First-principles data

oxygen-vacancy–hydrogen complex near the interface of an amorphous HfO2 film on amorphous Al2O3, 5.0 Å deep in a-Al2O3, measured from interface 1 by TASK (remark: one site in one model; one charge is only metastable; the glass itself may hold the carrier; the passivant doesn't stay bonded at the defect; the same calculation in HSE06 missed its lab check) → (+2/+1) charge transition level above the VBM of amorphous HfO2 -0.32 eV
oxygen-vacancy–chlorine complex near the interface of an amorphous HfO2 film on amorphous SiO2, 5.5 Å deep in a-HfO2, measured from interface 1 by TASK (remark: one site in one model; one charge is only metastable; the glass itself may hold the carrier; includes a wider rearrangement of the stack; the same calculation in HSE06 missed its lab check) → (+3/+1) charge transition level above the VBM of amorphous HfO2 -0.05 eV